With rev-vdW-DF2, we obtain for surface decomposition of AlFI₂* to AlFI* + I* on the Al termination of NiAl(100) (remark: this method missed its lab check; no saddle, as the path falls straight to the products; the top lies below the separated reactants or products) a forward barrier on the proposed reaction coordinate, measured from the adsorbed reactant of -0.05 eV and a top of the proposed energy profile, with the gas-phase reactant as the zero of energy of -3.05 eV. Calculations on Cl at the Σ11 (113)[1-10] symmetric tilt grain boundary in fcc Ag (one solute atom per 0.70 nm²) with r2SCAN (remark: not checked against measurements) yield a free surface segregation energy E_seg (bulk Ag substitutional reference, as-cleaved solute site, exothermic negative) of -1.85 eV. With r²SCAN-D4//ωB97X-D3(BJ), we obtain for the gas-phase ligand exchange Rh(EtCp)(cod) + Al(CH3)3 → Rh(CH3)(cod) + Al(EtCp)(CH3)2 (cod: 1,5-cyclooctadiene) (remark: not checked against measurements) a singlet TS enthalpy at 298 K with respect to the isolated reactants (step 1 of 2) of 65.0 kJ/mol. Calculations on In-O bond breaking by HCl(aq) in In₂O₃ modeled as an InF₂(H₂O)-OIn(OH)₂(H₂O) cluster (1 M pre-complexed etchant, +3 explicit H2O, new metal-ligand bond forms first) with r²SCAN-D4/SMD//B3LYP-D4 (remark: this method missed its lab check; the change with temperature is unreliable; the metal has fewer neighbors than in many solids, so may react far more easily than its film; the metal may hold too few waters; ωB97M-V's barriers on metals are below measured ones; forms with a further bridge, which can be much lower, were left out) yield a per-bond log10 TST rate (rate in s⁻¹) for 1 M preassociated etchant at T = 80 °C of 7.6. Calculations on a C atom (in a molecule with no bond to the surface; bonded to 3 H and Ga) of intact adsorbed GaMe on α-cristobalite SiO₂ (101) with silanol number α_OH = 4.9 nm⁻² (single silanols) (0.61 nm⁻² coverage) with r²SCAN+rVV10 (remark: at best metastable, as a reacted form is lower) yield a minimum C–H bond length of 1.09 Å, a maximum bond distance r_max(C–H) of 1.10 Å, a C-Ga bond distance of 2.03 Å and a height above the topmost non-hydrogen atom of the adsorbate-free surface of 2.3 Å. With r²SCAN+rVV10, we obtain for the reaction Hf-O + NH3 → Hf-NH2 + H-O of one molecule with one Hf-O bond in amorphous Hf2Si2O5N2 (at one 2.03 Å bond picked as typical, with the attacked Hf bonded to 5 O and 1 N, and the leaving O to 1 Si and 2 Hf at angles of 84° and 131° to the bond) (remark: barely checked against measurements; a learned potential made the glass; other bonds change too; probably about 0.2 eV too low, to judge by coupled cluster on molecules; the search is unsure in glasses with a metal; the attacked bond doesn't fully break) a transition-state energy relative to the gas-phase molecule and pristine glass of 1.82 eV. With binary-encounter-Bethe (BEB) theory on G0W0 levels//ωB97X-D3(BJ), we obtain for gaseous Co(CO)2(NO)(PH3) (name: dicarbonyl(nitrosyl)(phosphine)cobalt) (remark: not checked against measurements; spin-contaminated) an electron-impact ionization rate constant (Maxwellian EEDF, T_e = 2 eV) of 6.2e-16 m³/s, an electron-impact ionization rate constant (Maxwellian EEDF, T_e = 3 eV) of 3.9e-15 m³/s, an electron-impact ionization rate constant (Maxwellian EEDF, T_e = 5 eV) of 2.2e-14 m³/s and an electron-impact ionization rate constant (Maxwellian EEDF, T_e = 10 eV) of 1.1e-13 m³/s. Calculations on a gain peak (mostly the O-H stretch of OH bonded to Hf and Ru) in the infrared difference spectrum (after less before, reacting groups only, field normal to the surface, 20 cm-1 line width) of the step O-H* + Ru(EtCp)(dmpd) → O-Ru(EtCp)* + Hdmpd (dmpd = 2,4-dimethylpentadienyl) on hydroxylated monoclinic HfO₂(1̄11) slab carrying 2.3 bridging and 2.3 terminal OH groups per square nanometer (cell covering 1.3 square nanometres) with r²SCAN+rVV10 (remark: such values missed their lab check in r2SCAN+rVV10; the product may have lower forms) yield a harmonic vibrational frequency of 3833 cm-1.